GGA-PBE predicts that ZrVMn (Imma) (on the lattice of ZrNbMn) (remark: doubtful) has a theoretical electronic band gap of 0.00 eV.
r2SCAN meta-GGA gives P2Se5 (Fdd2) (+1.2% biaxial strain in the (100) plane) a theoretical electronic band gap of 0.72 eV.